[r2SCAN with HSE06 band edges] BaY2O4 [Pnma], K(Ba) defect: (-1/0) acceptor level above the valence band = 0.75 eV, (-1/0) acceptor level below the conduction band = 4.09 eV
[r2SCAN with HSE06 band edges] Lu2Mo3O12 [Pbcn], F on O's site, site 8d at 0.24 0.32 0.48 (remark: further charges may be stable): (0/+1) donor level above the valence band = 4.07 eV, (0/+1) donor level below the conduction band = 1.41 eV